First-principles data

Compound & Symmetry & Case & Method & Result \\
\hline
ilmenite-type SnMnO$_{3}$ & - & uniaxially strained by +0.75% along [1-100] & DFT (PBEsol) & average transverse strain -0.276 % \\
GaLu$_{5}$Y$_{2}$N$_{8}$ & No. 123 & - & DFT (PBEsol) & density 9.835 g/cm^3; average nearest-neighbor distance ⟨d$_{NN}$⟩ 2.300 Å; a-axis lattice constant 4.724 Å; c 9.341 Å; average distance from the Lu site to its 6 nearest neighbors 2.352 Å \\